DFT-PBEsol gives the (110) surface plane of Y3PdCu2 in P4/mmm, #123 (slab thickness = 4.9 Å) a theoretical band gap Eg of 0.00 eV.
DFT-PBEsol predicts that BeZnTe2 in Cm, #8 has a softest optical mode frequency at q = 0 (negative if unstable) of 47.30 cm⁻¹.
HISS gives the (100) surface plane of LuB2C in Pbam, #55 (slab thickness = 13.3 Å) an electronic density of states near the Fermi level (within about 0.2 eV) of 0.137 states/eV per atom.
hybrid DFT (HSE06) predicts that Sn substituting for V in A15 V3Ir in Pm-3n (1 in 24) has an electronic density of states near the Fermi level (within about 0.4 eV) of 0.424 states/eV per atom.
MS-PBEl gives Bi substituting for Sn (next to 6 S) in ZrSnS2Te2 in P3m1 (1 in 8) an electronic density of states near the Fermi level (within about 0.4 eV) of 0.320 states/eV per atom.
SG4 gives the (001) surface plane of Ti3Rh2Pt2 in C2/m, #12 (slab thickness = 12.6 Å) an electronic density of states near the Fermi level (within about 0.2 eV) of 0.826 states/eV per atom.
DFT (r2SCAN) predicts that the (110) surface plane of Sc4WRu5 in P4/mmm, #123 (slab thickness = 6.6 Å) has a work function φ of 4.30 eV.
hybrid DFT (HSE06) predicts that KGeF2Cl in P21/m has a minimum atomic pair distance r_min of 1.829 Å.
DFT (r2SCAN) gives Te-site As in AgInSeTe in R3m, #160 (substitution level 1/7) an electronic density of states near the Fermi level (within about 0.4 eV) of 0.253 states/eV per atom.
PET-OMAD-S (machine-learned potential) gives a neutral Ge monovacancy (site 5 of 11) in SnGe11 in Pm, #6 (supercell of 24 atoms, under tin-rich conditions) a formation energy E_f of 2.31 eV.
DFT (r2SCAN) predicts that the (11-20) surface plane of ordered Mg0.5Hg0.5Te in P3m1, #156 (slab thickness = 9.2 Å) has a theoretical band gap Eg of 1.74 eV.
hybrid DFT (HSE06) gives the (001) surface plane of Rb3AuSn4 in Pmmn, #59 (slab thickness = 13.1 Å) a theoretical band gap Eg of 0.25 eV.
hybrid DFT (HSE06) predicts that Pb4SnSe2Te3 in I4mm, #107 has an a-axis length of 4.494 Å, a cell parameter along the c axis of 32.03 Å, a ρ_calc of 7.642 g/cc, a ⟨dNN⟩ of 3.031 Å and a minimum atomic pair distance r_min of 2.937 Å.
DFT-PBEsol predicts that the (010) surface of InGa3N2As2 in Cm (7.2 Å film) has an electron affinity (EA) of 4.45 eV.
DFT-PBEsol gives a neutral Zn interstitial in ordered Mg0.75Zn0.25O in C2/m, #12 (32-atom simulation cell, with respect to the elemental phases) a formation energy E_f of 5.17 eV.
EAM (force field) gives the (001) surface plane of AgCu3 in Imma, #74 (slab thickness = 7.4 Å) a γ_surf of 0.96 J/m2.
MACE-MPA-0 (machine-learned potential) predicts that the (110) surface plane of Rh4Cu in I4/m, #87 (slab thickness = 4.2 Å) has a γ_surf of 2.35 J/m2.
SCAN+rVV10 gives a neutral Ni monovacancy (6-fold site) in AgNi5Te8 in I-4m2, #119 (28-atom simulation cell, with respect to the elemental phases) (remark: doubtful: it includes the strain energy of another functional's geometry) a formation energy E_f of 1.45 eV.
r2SCAN-L predicts that SrAlGa5 in P4mm (remark: doubtful: it includes the strain energy of another functional's geometry) has an alloy formation enthalpy from the P4/mmm parent compounds SrGa6 and SrAl6 of -3.726 meV atom⁻¹.
rVV10 gives a freestanding sheet of As in P-3m1, #164 (number of layers: 2) a valence band maximum below the vacuum level of 5.08 eV.
DFT-PBEsol predicts that a neutral B monovacancy (site 1 of 2) in Ta4B3Sn in P63/mmc, #194 (48-atom simulation cell, with respect to the elemental phases) has a formation energy E_f of 1.83 eV.
DFT (r2SCAN) predicts that Ta3CuAu2Zn6 in Cmmm has a bulk modulus K of 152 GPa.
hybrid DFT (HSE06) predicts that Ag-site Na in Ti2Ag in I4/mmm, #139 (doped with 11.1% sodium) has an electronic density of states near the Fermi level (within about 0.4 eV) of 0.501 states/eV per atom.
rMS-RPBEl predicts that a freestanding sheet of orthorhombic CuGeO3 (1L) (remark: not the ground state) has a net magnetization of 0.20 μ_B/atom.
hybrid DFT (HSE06) predicts that the (100) surface plane of Hf3Al2 in P42/mnm, #136 (slab thickness = 3.7 Å) has a theoretical band gap Eg of 0.00 eV.
WC gives F-site Cl (site 1 of 3) in SnF3 in C2/c, #15 (substitution level 1/36) a theoretical largest energy gap near the Fermi level of 2.884 eV and a theoretical HOMO-LUMO gap of 2.884 eV.
HISS gives the (100) surface plane of CrSnO4 in I-4m2, #119 (slab thickness = 7.6 Å) a theoretical band gap Eg of 3.08 eV.
hybrid DFT (HSE06) gives the (001) surface plane of antiperovskite Sr3GeO in Pnma, #62 (slab thickness = 10.6 Å) a valence band maximum below the vacuum level of 1.95 eV.
DFT (LDA) gives a neutral O interstitial in Na2SO3 in P-3 (36-atom cell, from the pure elements) (remark: doubtful: it includes the strain energy of another functional's geometry) a formation energy E_f of -2.89 eV.
r2SCAN+SOC predicts that the (010) surface of IrTe5 in C2/m (4.1 Å film) (remark: doubtful) has an electronic density of states near the Fermi level (within about 0.2 eV) of 0.318 states/eV per atom.
hybrid DFT (HSE06) predicts that the (010) surface plane of RbNa2Bi in Pmmn, #59 (slab thickness = 10.8 Å) has a γ_surf of 0.26 J/m2.
DFT-PBEsol predicts that the (10-10) surface plane of Ca2RhAl3 in P63/mmc, #194 (slab thickness = 9.6 Å) has a γ_surf of 1.01 J/m2.